Simulation summary

formula, symmetry, case, theory, remark, result
tetragonal PtDySb, "I-4m2, No. 119", -, PBEsol+SOC, -, electronic density of states near the Fermi level (within about 0.4 eV) 1.825 states/eV per atom; largest atomic spin magnetic moment 4.630 Bohr magnetons; magnitude of the largest atomic orbital magnetic moment 2.575 Bohr magnetons
trigonal IrGe4, "P3121, No. 152", -, OFR2, "doubtful: the average over energy may be far from the value at the Fermi level itself, and can even change the other way", electronic density of states near the Fermi level (within about 0.4 eV) 0.230 states/eV per atom
Ru2Co11NiZn2, I4/mmm, +2% biaxial strain in the (001) plane, r2SCAN meta-GGA, -, electronic density of states near the Fermi level (within about 0.4 eV) 0.833 states/eV per atom; spin polarisation of the electronic states near the Fermi level -52.39 %; largest atomic spin magnetic moment 1.937 Bohr magnetons
orthorhombic ordered NbSn1.5Ge0.5, "Fdd2, No. 43", "ε = +2.4% along [001], all other strain components zero", r²SCAN+D3(BJ), -, electronic density of states near the Fermi level (within about 0.4 eV) 0.501 states/eV per atom
triclinic Cu2AgCo9, "P-1, No. 2", -, DFT (PBEsol), -, electronic density of states near the Fermi level (within about 0.4 eV) 1.190 states/eV per atom; spin polarisation of the electronic states near the Fermi level -72.34 %; largest atomic spin magnetic moment 1.708 Bohr magnetons
orthorhombic In3B3N4P2, "Amm2, No. 38", under an applied pressure of 15 GPa, r²SCAN+D3(BJ), -, electronic density of states near the Fermi level (within about 0.4 eV) 0.187 states/eV per atom
hexagonal Co6UGe6, "P6/mmm, No. 191", -, HSE06 hybrid DFT, -, electronic density of states near the Fermi level (within about 0.4 eV) 0.254 states/eV per atom; spin polarisation of the electronic states near the Fermi level -13.57 %; largest atomic spin magnetic moment 1.824 Bohr magnetons
trigonal Ge3Si2C, "P3m1, No. 156", under an applied pressure of 2 GPa, r2SCAN meta-GGA, -, electronic density of states near the Fermi level (within about 0.4 eV) 0.111 states/eV per atom